formula	space group	functional	volume [Å³ per atom]
Sn2TiSiO8	P3m1	DFT-PBEsol	24.4
Tl3NSe2S	Cm	DFT-PBE	27.4